Calculated properties

detailed balance with unit sticking on optB88-vdW//rev-vdW-DF2 predicts that Al/Co-terminated CoAl(110) with adsorbed AlH2(CH2CHCH2) (remark: the same calculation in rev-vdW-DF2 missed its lab check on binding energies; some starts fell apart, so it may be short-lived) has a log10 of the desorption rate constant in s⁻¹ (200 °C) of -19.4, a log10 of the desorption rate constant in s⁻¹ (300 °C) of -13.2 and a log10 of the desorption rate constant in s⁻¹ (400 °C) of -8.8.

r²SCAN-D4//rev-vdW-DF2 predicts that Re(C5H5)(CO)3 in the solid state (hypothetical molecular crystal isostructural with its manganese counterpart, space group P21/c, 4 formula units per primitive cell) (remark: the same calculation in rev-vdW-DF2 missed its lab check on differences between like compounds) has a static sublimation energy (no vibrations) of 87.9 kJ/mol, a sublimation enthalpy at 298 K of 81.4 kJ/mol and a D4 dispersion part of the static sublimation energy of 45.3 kJ/mol.

a collision-limit estimate on PBE0-D3(BJ) predicts that the gas-phase reaction Sc(nPr)3 → Sc(nPr)2 + nPr (remark: not checked against measurements) has a log10 of an upper bound on the high-pressure rate constant in s⁻¹ (200 °C) of -10.1, a log10 of an upper bound on the high-pressure rate constant in s⁻¹ (300 °C) of -4.8 and a log10 of an upper bound on the high-pressure rate constant in s⁻¹ (400 °C) of -1.0.

CCSD(T)//ωB97X-D3(BJ) gives the gas-phase dissociative ionization e⁻ + SbHMe2 → SbHMe + CH3⁺ + 2 e⁻ (remark: not checked against measurements) a thermochemical threshold energy at 0 K of 12.23 eV.

r²SCAN+rVV10 gives C2H4 adsorbed on bare α-Al2O3(0001) (coverage 0.73 per nm², intact) a deformation energy of the surface of 0.19 eV, a deformation energy of the adsorbate of 0.01 eV, an interaction energy of the deformed adsorbate and surface of -1.11 eV, a nonlocal dispersion term of the adsorption energy of -0.18 eV, a zero-point energy change on adsorption of 0.06 eV and a highest harmonic wavenumber of the adsorbate of 3227 cm-1.

r²SCAN-D4/SMD//B3LYP-D4 gives the aqueous-phase reaction between Si(NH2)3(NHSiH3) and H2O2 forming SiH3(NH2) and Si(NH2)3(OOH) (un-ionized molecules at 1 M in pure water, without explicit solvation) (remark: checked against only a few measurements) a Gibbs energy of reaction at 25 °C of -31.1 kJ/mol.

PBEsol on rescaled r²SCAN geometries (VASP) gives Sn on As's site at the coherent twin boundary on (111) in BAs in No. 216 (rotation twin, q = -1, ΔE = E(defect at twin) − E(defect in bulk on the polar fault's lower-energy side)) (remark: not checked against measurements; uncertain by about 0.005 eV from the potential step across the fault) a site energy (1.1 Å from the fault's middle towards the cation face, in hexagonal stacking) of -0.083 eV and a site energy (1.7 Å from the fault's middle towards the anion face, in cubic stacking) of -0.008 eV.

rev-vdW-DF2 gives the dissociation step *Ru(PF2)(PF3) → *Ru(PF2) + *PF3 on the (0001) facet of Ru a Ru-F distance in the transition state (breaking bond) of 2.68 Å, a magnitude of the transition state's imaginary frequency (rigid slab) of 38 cm-1, a net Bader charge on the adsorbate in the transition state of -0.20 e and a zero-point correction to the forward barrier of -0.02 eV.